First-principles data

According to r2SCAN+rVV10, ordered Rb3.5Li0.5Hf11Te24 in P1, No. 1 has an average volume per atom of 33.8 A^3/atom.

According to r²SCAN, HfVS3 in C2/m has an average volume per atom of 19.5 A^3/atom.

At the r²SCAN level, NdPt4In in F-43m shows an average volume per atom of 18.7 A^3/atom.

According to r2SCANh, Bi3AlO6 in Cc, No. 9 has an average volume per atom of 15.5 A^3/atom.

According to r2SCAN+U, ordered FeSn0.0625Si0.9375O3 in P1, No. 1 has an average volume per atom of 10.9 A^3/atom.

At the r2SCAN+U level, Ti2Ta2O9 in Cmmm, No. 65 shows an average volume per atom of 12.7 A^3/atom.

At the r2SCAN+rVV10 level, SrIF in P4/nmm, No. 129 shows an average volume per atom of 26.4 A^3/atom.

According to r²SCAN, Cu2Nb3O10 in P21/c, No. 14 has an average volume per atom of 11.2 A^3/atom.